Relaxed structures from a DFT study of these cases:
- H2 adsorbed on a full inhibitor layer of iodoethane (bound by EtI → C2H5* + I*; 1.7 per nm²) on bare TiN(100)
- the reaction C2H5* + H2 → C2H6 + H* at a full inhibitor layer of iodoethane (bound by EtI → C2H5* + I*; 1.7 per nm²) on bare TiN(100)

They can include metastable forms and reference structures, such as a clean host or a free molecule. Learned potentials proposed many of the starting structures, and made any amorphous part.

A slab (C6H17I3N80Ti80), relaxed in r2SCAN+rVV10 with the first 80 atoms held:
186
Lattice="13.3585 0 0 0 13.3585 0 0 0 25" pbc="T T F"
N 0 0 6
N 6.679 0 6
Ti 4.676 0.668 6
Ti 11.355 0.668 6
N 2.672 1.336 6
N 9.351 1.336 6
Ti 0.668 2.004 6
Ti 7.347 2.004 6
N 5.343 2.672 6
N 12.023 2.672 6
Ti 3.34 3.34 6
Ti 10.019 3.34 6
N 1.336 4.008 6
N 8.015 4.008 6
Ti 6.011 4.676 6
Ti 12.691 4.676 6
N 4.008 5.343 6
N 10.687 5.343 6
Ti 2.004 6.011 6
Ti 8.683 6.011 6
N 0 6.679 6
N 6.679 6.679 6
Ti 4.676 7.347 6
Ti 11.355 7.347 6
N 2.672 8.015 6
N 9.351 8.015 6
Ti 0.668 8.683 6
Ti 7.347 8.683 6
N 5.343 9.351 6
N 12.023 9.351 6
Ti 3.34 10.019 6
Ti 10.019 10.019 6
N 1.336 10.687 6
N 8.015 10.687 6
Ti 6.011 11.355 6
Ti 12.691 11.355 6
N 4.008 12.023 6
N 10.687 12.023 6
Ti 2.004 12.691 6
Ti 8.683 12.691 6
Ti 0 0 8.112
Ti 6.679 0 8.112
N 4.676 0.668 8.112
N 11.355 0.668 8.112
Ti 2.672 1.336 8.112
Ti 9.351 1.336 8.112
N 0.668 2.004 8.112
N 7.347 2.004 8.112
Ti 5.343 2.672 8.112
Ti 12.023 2.672 8.112
N 3.34 3.34 8.112
N 10.019 3.34 8.112
Ti 1.336 4.008 8.112
Ti 8.015 4.008 8.112
N 6.011 4.676 8.112
N 12.691 4.676 8.112
Ti 4.008 5.343 8.112
Ti 10.687 5.343 8.112
N 2.004 6.011 8.112
N 8.683 6.011 8.112
Ti 0 6.679 8.112
Ti 6.679 6.679 8.112
N 4.676 7.347 8.112
N 11.355 7.347 8.112
Ti 2.672 8.015 8.112
Ti 9.351 8.015 8.112
N 0.668 8.683 8.112
N 7.347 8.683 8.112
Ti 5.343 9.351 8.112
Ti 12.023 9.351 8.112
N 3.34 10.019 8.112
N 10.019 10.019 8.112
Ti 1.336 10.687 8.112
Ti 8.015 10.687 8.112
N 6.011 11.355 8.112
N 12.691 11.355 8.112
Ti 4.008 12.023 8.112
Ti 10.687 12.023 8.112
N 2.004 12.691 8.112
N 8.683 12.691 8.112
N 0.006 0.005 10.249
N 6.681 0.001 10.245
Ti 11.34 0.643 10.224
Ti 4.659 0.654 10.218
N 2.669 1.337 10.247
N 9.353 1.346 10.248
Ti 0.681 2.031 10.223
Ti 7.35 1.999 10.23
N 5.339 2.679 10.246
N 12.022 2.667 10.243
Ti 3.314 3.359 10.234
Ti 10.031 3.379 10.224
N 1.334 4.012 10.244
N 8.011 4.006 10.248
Ti 6.013 4.715 10.238
Ti 12.703 4.681 10.227
N 4.007 5.344 10.237
N 10.695 5.342 10.24
Ti 2.008 6.003 10.25
Ti 8.693 6 10.223
N 0.001 6.681 10.247
Ti 4.644 7.346 10.242
Ti 11.338 7.31 10.225
N 2.67 8.012 10.243
N 9.351 8.019 10.245
Ti 7.337 8.65 10.228
Ti 0.702 8.669 10.227
N 12.027 9.339 10.247
Ti 3.339 10.01 10.232
Ti 10.028 10.044 10.218
N 1.332 10.685 10.249
N 8.007 10.681 10.244
Ti 5.989 11.369 10.223
Ti 12.674 11.36 10.222
Ti 2.025 12.677 10.24
Ti 8.703 12.684 10.222
N 6.675 6.682 10.271
N 5.344 9.349 10.25
N 4.005 12.017 10.265
N 10.688 12.022 10.256
Ti 9.346 1.324 12.246
Ti 5.356 2.668 12.228
Ti 12.022 2.672 12.229
Ti 8.012 4.01 12.249
Ti 9.344 8.011 12.241
Ti 12.01 9.37 12.234
Ti 8.027 10.691 12.238
Ti 13.346 13.344 12.242
Ti 6.666 13.356 12.249
N 4.678 0.69 12.316
N 11.357 0.684 12.334
Ti 2.669 1.333 12.262
N 0.654 1.994 12.336
N 3.345 3.335 12.337
N 6.013 4.663 12.349
N 12.698 4.666 12.325
Ti 4.007 5.344 12.282
N 8.702 6.005 12.32
Ti 13.351 6.679 12.258
N 4.665 7.357 12.348
N 11.349 7.36 12.332
N 0.651 8.678 12.329
N 7.353 8.703 12.33
Ti 5.348 9.355 12.255
N 3.341 10.017 12.326
N 10.013 10.004 12.331
Ti 1.341 10.682 12.262
N 6.032 11.347 12.312
N 12.704 11.346 12.328
N 8.668 12.694 12.336
N 7.346 2.004 12.385
N 10.019 3.337 12.371
N 1.993 6.011 12.364
Ti 6.686 6.689 12.422
Ti 4.014 12.035 12.426
Ti 10.688 12.023 12.417
N 1.992 12.692 12.363
Ti 1.334 3.99 12.532
Ti 10.684 5.345 12.533
Ti 2.664 8.025 12.552
H 3.692 5.147 14.409
H 4.371 5.493 14.462
C 10.995 5.45 14.642
H 13.086 6.124 14.587
H 1.789 10.352 14.628
H 1.96 1.591 14.666
C 1.379 3.705 14.659
C 2.513 8.281 14.656
H 3.298 2.713 14.988
H 0.33 3.555 14.951
H 11.15 4.416 14.977
H 11.903 7.397 14.993
H 3.544 8.473 14.986
H 0.534 9.136 14.988
H 1.687 4.641 15.145
H 10.045 5.779 15.085
C 12.136 6.337 15.12
H 2.218 7.32 15.099
C 1.587 9.389 15.137
C 2.23 2.544 15.157
I 6.87 6.772 15.176
I 10.758 12.004 15.166
I 4.341 12.152 15.158
H 2.111 2.338 16.226
H 12.392 6.19 16.175
H 1.718 9.633 16.196

A slab (C6H17I3N80Ti80), relaxed in r2SCAN+rVV10 with the first 80 atoms held:
186
Lattice="13.3585 0 0 0 13.3585 0 0 0 25" pbc="T T F"
N 0 0 6
N 6.679 0 6
Ti 4.676 0.668 6
Ti 11.355 0.668 6
N 2.672 1.336 6
N 9.351 1.336 6
Ti 0.668 2.004 6
Ti 7.347 2.004 6
N 5.343 2.672 6
N 12.023 2.672 6
Ti 3.34 3.34 6
Ti 10.019 3.34 6
N 1.336 4.008 6
N 8.015 4.008 6
Ti 6.011 4.676 6
Ti 12.691 4.676 6
N 4.008 5.343 6
N 10.687 5.343 6
Ti 2.004 6.011 6
Ti 8.683 6.011 6
N 0 6.679 6
N 6.679 6.679 6
Ti 4.676 7.347 6
Ti 11.355 7.347 6
N 2.672 8.015 6
N 9.351 8.015 6
Ti 0.668 8.683 6
Ti 7.347 8.683 6
N 5.343 9.351 6
N 12.023 9.351 6
Ti 3.34 10.019 6
Ti 10.019 10.019 6
N 1.336 10.687 6
N 8.015 10.687 6
Ti 6.011 11.355 6
Ti 12.691 11.355 6
N 4.008 12.023 6
N 10.687 12.023 6
Ti 2.004 12.691 6
Ti 8.683 12.691 6
Ti 0 0 8.112
Ti 6.679 0 8.112
N 4.676 0.668 8.112
N 11.355 0.668 8.112
Ti 2.672 1.336 8.112
Ti 9.351 1.336 8.112
N 0.668 2.004 8.112
N 7.347 2.004 8.112
Ti 5.343 2.672 8.112
Ti 12.023 2.672 8.112
N 3.34 3.34 8.112
N 10.019 3.34 8.112
Ti 1.336 4.008 8.112
Ti 8.015 4.008 8.112
N 6.011 4.676 8.112
N 12.691 4.676 8.112
Ti 4.008 5.343 8.112
Ti 10.687 5.343 8.112
N 2.004 6.011 8.112
N 8.683 6.011 8.112
Ti 0 6.679 8.112
Ti 6.679 6.679 8.112
N 4.676 7.347 8.112
N 11.355 7.347 8.112
Ti 2.672 8.015 8.112
Ti 9.351 8.015 8.112
N 0.668 8.683 8.112
N 7.347 8.683 8.112
Ti 5.343 9.351 8.112
Ti 12.023 9.351 8.112
N 3.34 10.019 8.112
N 10.019 10.019 8.112
Ti 1.336 10.687 8.112
Ti 8.015 10.687 8.112
N 6.011 11.355 8.112
N 12.691 11.355 8.112
Ti 4.008 12.023 8.112
Ti 10.687 12.023 8.112
N 2.004 12.691 8.112
N 8.683 12.691 8.112
N 0.007 0.005 10.248
N 6.682 -0.001 10.244
Ti 4.662 0.652 10.216
Ti 11.344 0.655 10.232
N 2.667 1.336 10.247
N 9.353 1.346 10.249
Ti 0.67 2.036 10.232
Ti 7.351 1.999 10.23
N 5.339 2.678 10.244
N 12.022 2.668 10.236
Ti 3.309 3.347 10.225
Ti 10.041 3.376 10.236
N 1.333 4.013 10.246
N 8.017 4.004 10.248
Ti 6.024 4.713 10.223
Ti 12.701 4.668 10.244
N 4.006 5.344 10.248
N 10.695 5.341 10.245
Ti 1.997 6.007 10.24
Ti 8.692 6.002 10.225
N 13.357 6.679 10.247
Ti 11.341 7.307 10.226
Ti 4.647 7.357 10.229
N 2.67 8.012 10.239
N 9.351 8.019 10.244
Ti 7.337 8.649 10.23
Ti 0.704 8.67 10.225
N 12.027 9.339 10.245
N 5.344 9.351 10.249
Ti 3.337 10.009 10.231
Ti 10.027 10.042 10.219
N 1.333 10.687 10.249
N 8.007 10.68 10.245
Ti 5.988 11.367 10.224
Ti 12.673 11.36 10.221
Ti 2.028 12.68 10.24
Ti 8.703 12.683 10.223
N 6.675 6.683 10.269
N 4.005 12.016 10.265
N 10.688 12.024 10.255
Ti 9.339 1.322 12.247
Ti 5.355 2.671 12.225
Ti 8.011 4.011 12.249
Ti 4.015 5.347 12.246
Ti 9.341 8.014 12.238
Ti 12.011 9.37 12.231
Ti 8.027 10.692 12.237
Ti 13.352 13.338 12.241
Ti 6.665 13.355 12.248
N 4.679 0.69 12.316
N 11.356 0.676 12.32
Ti 2.67 1.332 12.263
N 0.664 1.994 12.333
Ti 12.023 2.666 12.269
N 3.354 3.343 12.336
N 6.006 4.66 12.329
N 12.699 4.672 12.348
N 8.695 6.009 12.327
Ti 13.351 6.679 12.258
N 4.658 7.352 12.335
N 11.35 7.363 12.324
N 0.652 8.676 12.327
N 7.351 8.697 12.344
Ti 5.348 9.354 12.253
N 3.341 10.015 12.324
N 10.014 10.006 12.339
Ti 1.343 10.68 12.261
N 6.032 11.346 12.312
N 12.705 11.343 12.329
N 8.667 12.693 12.337
N 7.344 2.004 12.384
N 10.013 3.341 12.377
N 2.003 6.011 12.364
Ti 6.678 6.682 12.429
Ti 4.014 12.034 12.426
Ti 10.691 12.025 12.411
N 1.994 12.691 12.365
Ti 1.347 3.994 12.537
Ti 10.68 5.352 12.54
Ti 2.667 8.019 12.555
H 11.858 2.102 14.419
H 12.23 2.761 14.481
H 2.893 2.033 14.645
H 13.048 6.18 14.613
H 1.777 10.347 14.628
C 1.526 3.749 14.66
C 10.934 5.564 14.652
C 2.527 8.285 14.655
H 1.197 1.612 14.963
H 2.254 4.51 14.976
H 11.027 4.545 15.049
H 9.987 5.955 15.048
H 11.894 7.492 14.962
H 3.557 8.495 14.972
H 0.539 9.116 14.994
C 1.964 2.372 15.139
H 0.577 4.032 15.135
C 12.095 6.43 15.123
H 2.255 7.321 15.106
C 1.589 9.381 15.138
I 6.656 6.614 15.17
I 4.339 12.135 15.16
I 10.788 12.119 15.168
H 2.203 2.331 16.207
H 12.326 6.311 16.188
H 1.724 9.628 16.197

A slab (C6H15I3N80Ti80), relaxed in r2SCAN+rVV10 with the first 80 atoms held:
184
Lattice="13.3585 0 0 0 13.3585 0 0 0 25" pbc="T T F"
N 0 0 6
N 6.679 0 6
Ti 4.676 0.668 6
Ti 11.355 0.668 6
N 2.672 1.336 6
N 9.351 1.336 6
Ti 0.668 2.004 6
Ti 7.347 2.004 6
N 5.343 2.672 6
N 12.023 2.672 6
Ti 3.34 3.34 6
Ti 10.019 3.34 6
N 1.336 4.008 6
N 8.015 4.008 6
Ti 6.011 4.676 6
Ti 12.691 4.676 6
N 4.008 5.343 6
N 10.687 5.343 6
Ti 2.004 6.011 6
Ti 8.683 6.011 6
N 0 6.679 6
N 6.679 6.679 6
Ti 4.676 7.347 6
Ti 11.355 7.347 6
N 2.672 8.015 6
N 9.351 8.015 6
Ti 0.668 8.683 6
Ti 7.347 8.683 6
N 5.343 9.351 6
N 12.023 9.351 6
Ti 3.34 10.019 6
Ti 10.019 10.019 6
N 1.336 10.687 6
N 8.015 10.687 6
Ti 6.011 11.355 6
Ti 12.691 11.355 6
N 4.008 12.023 6
N 10.687 12.023 6
Ti 2.004 12.691 6
Ti 8.683 12.691 6
Ti 0 0 8.112
Ti 6.679 0 8.112
N 4.676 0.668 8.112
N 11.355 0.668 8.112
Ti 2.672 1.336 8.112
Ti 9.351 1.336 8.112
N 0.668 2.004 8.112
N 7.347 2.004 8.112
Ti 5.343 2.672 8.112
Ti 12.023 2.672 8.112
N 3.34 3.34 8.112
N 10.019 3.34 8.112
Ti 1.336 4.008 8.112
Ti 8.015 4.008 8.112
N 6.011 4.676 8.112
N 12.691 4.676 8.112
Ti 4.008 5.343 8.112
Ti 10.687 5.343 8.112
N 2.004 6.011 8.112
N 8.683 6.011 8.112
Ti 0 6.679 8.112
Ti 6.679 6.679 8.112
N 4.676 7.347 8.112
N 11.355 7.347 8.112
Ti 2.672 8.015 8.112
Ti 9.351 8.015 8.112
N 0.668 8.683 8.112
N 7.347 8.683 8.112
Ti 5.343 9.351 8.112
Ti 12.023 9.351 8.112
N 3.34 10.019 8.112
N 10.019 10.019 8.112
Ti 1.336 10.687 8.112
Ti 8.015 10.687 8.112
N 6.011 11.355 8.112
N 12.691 11.355 8.112
Ti 4.008 12.023 8.112
Ti 10.687 12.023 8.112
N 2.004 12.691 8.112
N 8.683 12.691 8.112
N 0.006 0.005 10.249
N 6.681 0 10.244
Ti 11.339 0.643 10.225
Ti 4.66 0.653 10.218
N 2.668 1.336 10.247
N 9.353 1.346 10.248
Ti 0.681 2.033 10.223
Ti 7.351 1.998 10.23
N 5.339 2.678 10.244
N 12.022 2.668 10.243
Ti 3.309 3.348 10.225
Ti 10.029 3.381 10.226
N 1.334 4.013 10.242
N 8.014 4.005 10.247
Ti 6.025 4.712 10.224
Ti 12.706 4.68 10.229
N 4.007 5.344 10.248
N 10.694 5.342 10.242
Ti 1.998 6.007 10.24
Ti 8.692 6.001 10.225
N -0.001 6.682 10.246
Ti 11.34 7.309 10.227
Ti 4.646 7.357 10.229
N 2.67 8.013 10.239
N 9.352 8.019 10.245
Ti 7.337 8.648 10.229
Ti 0.703 8.669 10.226
N 12.028 9.339 10.247
N 5.345 9.351 10.249
Ti 3.338 10.01 10.231
Ti 10.027 10.044 10.218
N 1.332 10.687 10.249
N 8.007 10.68 10.246
Ti 5.988 11.367 10.225
Ti 12.673 11.36 10.221
Ti 2.027 12.681 10.241
Ti 8.703 12.683 10.223
N 6.675 6.682 10.269
N 4.005 12.017 10.266
N 10.688 12.022 10.257
Ti 9.347 1.323 12.247
Ti 5.354 2.671 12.225
Ti 12.024 2.674 12.23
Ti 8.011 4.011 12.249
Ti 4.013 5.347 12.246
Ti 9.343 8.011 12.239
Ti 12.01 9.37 12.235
Ti 8.027 10.691 12.239
Ti 13.345 13.344 12.242
Ti 6.666 13.357 12.248
N 4.678 0.69 12.318
N 11.358 0.685 12.334
Ti 2.669 1.332 12.265
N 0.655 1.997 12.336
N 3.351 3.345 12.336
N 6.005 4.66 12.331
N 12.701 4.667 12.329
N 8.698 6.007 12.327
Ti 13.352 6.679 12.258
N 4.659 7.352 12.336
N 11.35 7.36 12.333
N 0.653 8.678 12.331
N 7.351 8.696 12.344
Ti 5.348 9.354 12.254
N 3.34 10.016 12.325
N 10.013 10.003 12.331
Ti 1.342 10.682 12.26
N 6.032 11.347 12.315
N 12.705 11.346 12.328
N 8.668 12.694 12.336
N 7.345 2.004 12.384
N 10.02 3.337 12.372
N 2.003 6.01 12.363
Ti 6.677 6.682 12.431
Ti 4.014 12.034 12.429
Ti 10.689 12.023 12.416
N 1.992 12.692 12.363
Ti 1.345 3.992 12.541
Ti 10.683 5.345 12.536
Ti 2.668 8.021 12.558
C 10.99 5.452 14.646
H 13.079 6.137 14.603
H 1.841 1.555 14.678
C 1.449 3.711 14.658
C 2.54 8.271 14.659
H 1.743 10.315 14.665
H 3.288 2.564 14.91
H 0.409 3.669 15.009
H 11.155 4.417 14.977
H 11.887 7.405 14.993
H 3.569 8.504 14.967
H 0.537 9.053 15.024
C 2.22 2.486 15.134
H 1.881 4.623 15.091
H 10.037 5.769 15.091
C 12.123 6.347 15.128
H 2.299 7.297 15.105
I 6.673 6.614 15.17
C 1.582 9.34 15.165
I 10.752 11.997 15.165
I 4.315 12.131 15.161
H 2.145 2.311 16.212
H 12.371 6.207 16.186
H 1.721 9.571 16.226

A slab (C6H15I3N80Ti80), relaxed in r2SCAN+rVV10 with the first 80 atoms held:
184
Lattice="13.3585 0 0 0 13.3585 0 0 0 25" pbc="T T F"
N 0 0 6
N 6.679 0 6
Ti 4.676 0.668 6
Ti 11.355 0.668 6
N 2.672 1.336 6
N 9.351 1.336 6
Ti 0.668 2.004 6
Ti 7.347 2.004 6
N 5.343 2.672 6
N 12.023 2.672 6
Ti 3.34 3.34 6
Ti 10.019 3.34 6
N 1.336 4.008 6
N 8.015 4.008 6
Ti 6.011 4.676 6
Ti 12.691 4.676 6
N 4.008 5.343 6
N 10.687 5.343 6
Ti 2.004 6.011 6
Ti 8.683 6.011 6
N 0 6.679 6
N 6.679 6.679 6
Ti 4.676 7.347 6
Ti 11.355 7.347 6
N 2.672 8.015 6
N 9.351 8.015 6
Ti 0.668 8.683 6
Ti 7.347 8.683 6
N 5.343 9.351 6
N 12.023 9.351 6
Ti 3.34 10.019 6
Ti 10.019 10.019 6
N 1.336 10.687 6
N 8.015 10.687 6
Ti 6.011 11.355 6
Ti 12.691 11.355 6
N 4.008 12.023 6
N 10.687 12.023 6
Ti 2.004 12.691 6
Ti 8.683 12.691 6
Ti 0 0 8.112
Ti 6.679 0 8.112
N 4.676 0.668 8.112
N 11.355 0.668 8.112
Ti 2.672 1.336 8.112
Ti 9.351 1.336 8.112
N 0.668 2.004 8.112
N 7.347 2.004 8.112
Ti 5.343 2.672 8.112
Ti 12.023 2.672 8.112
N 3.34 3.34 8.112
N 10.019 3.34 8.112
Ti 1.336 4.008 8.112
Ti 8.015 4.008 8.112
N 6.011 4.676 8.112
N 12.691 4.676 8.112
Ti 4.008 5.343 8.112
Ti 10.687 5.343 8.112
N 2.004 6.011 8.112
N 8.683 6.011 8.112
Ti 0 6.679 8.112
Ti 6.679 6.679 8.112
N 4.676 7.347 8.112
N 11.355 7.347 8.112
Ti 2.672 8.015 8.112
Ti 9.351 8.015 8.112
N 0.668 8.683 8.112
N 7.347 8.683 8.112
Ti 5.343 9.351 8.112
Ti 12.023 9.351 8.112
N 3.34 10.019 8.112
N 10.019 10.019 8.112
Ti 1.336 10.687 8.112
Ti 8.015 10.687 8.112
N 6.011 11.355 8.112
N 12.691 11.355 8.112
Ti 4.008 12.023 8.112
Ti 10.687 12.023 8.112
N 2.004 12.691 8.112
N 8.683 12.691 8.112
N 0.007 0.006 10.25
N 6.682 -0.001 10.245
Ti 11.341 0.645 10.226
Ti 4.661 0.652 10.217
N 2.669 1.336 10.249
N 9.354 1.345 10.25
Ti 0.681 2.034 10.225
Ti 7.352 1.995 10.23
N 5.339 2.676 10.244
N 12.022 2.668 10.246
Ti 3.308 3.35 10.227
Ti 10.031 3.382 10.226
N 1.333 4.013 10.245
N 8.015 4.004 10.244
Ti 6.024 4.711 10.221
Ti 12.703 4.676 10.23
N 4.009 5.344 10.248
N 10.692 5.343 10.242
Ti 2.005 6.002 10.234
Ti 8.694 6.004 10.227
N 0 6.681 10.244
Ti 11.334 7.309 10.225
Ti 4.645 7.359 10.226
N 2.67 8.013 10.237
N 9.352 8.018 10.248
Ti 7.345 8.647 10.239
Ti 0.706 8.675 10.221
N 12.029 9.339 10.247
N 5.347 9.351 10.25
Ti 3.339 10.012 10.23
Ti 10.027 10.04 10.221
N 1.333 10.689 10.248
N 8.009 10.678 10.248
Ti 5.99 11.366 10.224
Ti 12.674 11.361 10.222
Ti 2.026 12.68 10.242
Ti 8.704 12.68 10.225
N 6.675 6.683 10.269
N 4.006 12.017 10.266
N 10.688 12.021 10.258
Ti 9.347 1.322 12.248
Ti 5.354 2.669 12.224
Ti 12.024 2.675 12.235
Ti 8.009 4.01 12.245
Ti -0.001 6.679 12.233
Ti 12.014 9.37 12.233
Ti 8.028 10.688 12.243
Ti 13.346 13.345 12.243
Ti 6.668 13.356 12.25
N 4.679 0.689 12.316
N 11.359 0.684 12.336
Ti 2.671 1.333 12.265
N 0.655 1.999 12.339
N 3.353 3.345 12.338
N 6.007 4.652 12.309
Ti 4.017 5.349 12.251
N 8.681 6.008 12.32
N 4.653 7.357 12.32
N 11.37 7.354 12.326
Ti 9.35 8.006 12.261
N 0.655 8.676 12.324
Ti 5.348 9.353 12.254
N 3.343 10.018 12.322
N 10.019 10.001 12.33
Ti 1.344 10.683 12.261
N 6.034 11.346 12.312
N 12.706 11.346 12.328
N 8.669 12.693 12.338
N 7.346 2.003 12.385
N 10.023 3.338 12.375
N 12.693 4.677 12.361
N 2.003 6.012 12.361
Ti 6.675 6.678 12.425
N 7.35 8.689 12.366
Ti 4.016 12.035 12.426
Ti 10.691 12.02 12.419
N 1.994 12.693 12.364
Ti 1.348 3.994 12.548
Ti 10.683 5.345 12.544
Ti 2.668 8.021 12.551
H 9.365 7.489 14.62
C 2.53 8.303 14.649
H 1.766 10.36 14.619
C 1.482 3.729 14.662
C 10.533 5.631 14.652
H 1.601 1.55 14.788
H 3.182 2.366 14.807
H 9.725 4.96 14.973
H 11.095 7.716 14.984
H 3.561 8.525 14.959
H 0.536 9.124 14.993
C 2.139 2.441 15.141
H 0.457 3.804 15.051
H 2.025 4.601 15.052
H 11.454 5.254 15.117
C 10.243 7.047 15.131
H 2.274 7.34 15.111
C 1.586 9.394 15.132
I 6.39 6.451 15.158
I 10.749 11.991 15.167
I 4.338 12.14 15.159
H 2.175 2.343 16.231
H 9.966 7.096 16.189
H 1.723 9.645 16.189

A slab (C4H11I3N80Ti80), relaxed in r2SCAN+rVV10 with the first 80 atoms held:
178
Lattice="13.3585 0 0 0 13.3585 0 0 0 25" pbc="T T F"
N 0 0 6
N 6.679 0 6
Ti 4.676 0.668 6
Ti 11.355 0.668 6
N 2.672 1.336 6
N 9.351 1.336 6
Ti 0.668 2.004 6
Ti 7.347 2.004 6
N 5.343 2.672 6
N 12.023 2.672 6
Ti 3.34 3.34 6
Ti 10.019 3.34 6
N 1.336 4.008 6
N 8.015 4.008 6
Ti 6.011 4.676 6
Ti 12.691 4.676 6
N 4.008 5.343 6
N 10.687 5.343 6
Ti 2.004 6.011 6
Ti 8.683 6.011 6
N 0 6.679 6
N 6.679 6.679 6
Ti 4.676 7.347 6
Ti 11.355 7.347 6
N 2.672 8.015 6
N 9.351 8.015 6
Ti 0.668 8.683 6
Ti 7.347 8.683 6
N 5.343 9.351 6
N 12.023 9.351 6
Ti 3.34 10.019 6
Ti 10.019 10.019 6
N 1.336 10.687 6
N 8.015 10.687 6
Ti 6.011 11.355 6
Ti 12.691 11.355 6
N 4.008 12.023 6
N 10.687 12.023 6
Ti 2.004 12.691 6
Ti 8.683 12.691 6
Ti 0 0 8.112
Ti 6.679 0 8.112
N 4.676 0.668 8.112
N 11.355 0.668 8.112
Ti 2.672 1.336 8.112
Ti 9.351 1.336 8.112
N 0.668 2.004 8.112
N 7.347 2.004 8.112
Ti 5.343 2.672 8.112
Ti 12.023 2.672 8.112
N 3.34 3.34 8.112
N 10.019 3.34 8.112
Ti 1.336 4.008 8.112
Ti 8.015 4.008 8.112
N 6.011 4.676 8.112
N 12.691 4.676 8.112
Ti 4.008 5.343 8.112
Ti 10.687 5.343 8.112
N 2.004 6.011 8.112
N 8.683 6.011 8.112
Ti 0 6.679 8.112
Ti 6.679 6.679 8.112
N 4.676 7.347 8.112
N 11.355 7.347 8.112
Ti 2.672 8.015 8.112
Ti 9.351 8.015 8.112
N 0.668 8.683 8.112
N 7.347 8.683 8.112
Ti 5.343 9.351 8.112
Ti 12.023 9.351 8.112
N 3.34 10.019 8.112
N 10.019 10.019 8.112
Ti 1.336 10.687 8.112
Ti 8.015 10.687 8.112
N 6.011 11.355 8.112
N 12.691 11.355 8.112
Ti 4.008 12.023 8.112
Ti 10.687 12.023 8.112
N 2.004 12.691 8.112
N 8.683 12.691 8.112
N 0.007 0.001 10.25
N 6.68 0.001 10.246
Ti 11.344 0.64 10.222
Ti 4.657 0.653 10.217
N 2.668 1.338 10.248
N 9.351 1.337 10.245
Ti 0.677 2.029 10.224
Ti 7.348 2 10.229
N 5.335 2.678 10.244
N 12.024 2.674 10.245
Ti 10.018 3.343 10.229
Ti 3.302 3.352 10.228
N 1.34 4.013 10.249
N 8.016 4.006 10.243
Ti 6.029 4.705 10.22
Ti 12.742 4.694 10.223
N 10.693 5.341 10.249
Ti 1.98 6.019 10.239
Ti 8.663 6.016 10.219
N 0 6.681 10.234
Ti 11.379 7.336 10.23
Ti 4.653 7.356 10.233
N 2.673 8.013 10.241
N 9.358 8.018 10.245
Ti 0.695 8.645 10.233
Ti 7.336 8.654 10.227
N 5.342 9.352 10.249
Ti 3.334 10.012 10.232
Ti 10.027 10.041 10.221
N 8.008 10.682 10.246
Ti 5.988 11.365 10.223
Ti 12.677 11.351 10.228
Ti 2.028 12.685 10.243
Ti 8.705 12.688 10.224
N 4.003 5.346 10.252
N 6.669 6.684 10.264
N 12.031 9.344 10.251
N 1.331 10.682 10.253
N 4.005 12.016 10.266
N 10.689 12.02 10.259
Ti 5.353 2.67 12.224
Ti 12.022 2.673 12.229
Ti 8.012 4.01 12.248
Ti 4.02 5.348 12.245
Ti 10.68 5.343 12.239
Ti 9.341 8.011 12.239
Ti 8.027 10.691 12.238
Ti 13.345 13.342 12.244
N 4.678 0.693 12.312
N 11.36 0.683 12.329
Ti 2.668 1.332 12.27
Ti 9.351 1.329 12.251
N 0.652 1.996 12.329
N 3.356 3.348 12.333
N 6.005 4.66 12.325
N 8.697 6.007 12.334
N 11.338 7.348 12.349
N 4.656 7.353 12.335
N 0.662 8.681 12.319
N 7.351 8.696 12.342
Ti 5.347 9.354 12.253
Ti 12.011 9.358 12.251
N 3.345 10.022 12.315
N 10.014 10.003 12.338
Ti 1.347 10.688 12.268
N 6.034 11.345 12.307
N 12.705 11.343 12.335
N 8.668 12.693 12.334
Ti 6.666 13.355 12.252
N 7.343 2.004 12.383
N 10.022 3.34 12.382
N 12.688 4.663 12.354
N 2.013 6.01 12.366
Ti 6.694 6.677 12.426
Ti 13.341 6.676 12.446
Ti 4.018 12.037 12.426
Ti 10.687 12.02 12.423
N 1.993 12.693 12.37
Ti 1.345 3.997 12.558
Ti 2.671 8.019 12.57
H 13.267 6.697 14.183
H 1.877 1.49 14.629
C 1.501 3.651 14.649
C 2.585 8.386 14.645
H 1.79 10.433 14.558
H 3.334 2.489 14.868
H 0.466 3.626 15.015
H 3.61 8.614 14.967
H 0.583 9.165 14.957
C 2.266 2.414 15.095
H 1.947 4.56 15.073
H 2.306 7.424 15.094
C 1.622 9.472 15.092
I 4.407 12.157 15.15
I 6.653 6.592 15.164
I 10.735 12.07 15.165
H 1.751 9.758 16.141
H 2.199 2.215 16.17
